{"formula": "rhombohedral dicalcium nitride", "sg": "R3̄m", "case": "O-on-N substitution, substituted fraction x = 1/16", "xc": "r2SCAN", "ΔE_sub [eV]": -3.71}